Simulation summary

At the DFT-PBEsol level, PbBiO2F (space group P21/m) (-1.5% uniaxial strain along [001]) shows a lowest optical phonon at the zone centre (negative if imaginary) of 58.00 cm⁻¹, a mean electronic relative permittivity of 5.097 and a long-wavelength refractive index (mean over directions) of 2.258.
At the vdW-DF3-opt1 level, Cd1 Co2 P2 (space group I4/mmm) ((100)-plane biaxial strain: +1.5%) shows a lowest optical phonon at the zone centre (negative if imaginary) of 108.4 cm⁻¹.